Cl10 K4 O1 Ru2 (space group I4/mmm) was studied in r2SCAN+rVV10, where its ρ_calc equals 2.89 g/cm³, its energy above the convex hull of competing phases equals -5 meV per atom and its cohesive energy equals 3.55 eV/atom.
LaRhSb (space group Pnma) was studied in PBE, where its ρ_calc equals 8.50 g/cm³, its energy above the convex hull of competing phases equals -45 meV per atom, its cohesive energy equals 5.20 eV/atom and its N(EF) equals 0.84 per eV per atom.
Within PBE, UIrSn (space group P-62m) is found to have a ρ_calc of 14.28 g/cm³, an energy above the convex hull of competing phases of -13 meV per atom, a cohesive energy of 6.04 eV/atom and a N(EF) of 1.84 per eV per atom.
KMnFeF₆ (potassium manganese iron fluoride) (space group Pmmm) was studied in r2SCAN+rVV10, where its ρ_calc equals 3.39 g/cm³, its energy above the convex hull of competing phases equals 15 meV per atom and its cohesive energy equals 4.49 eV/atom.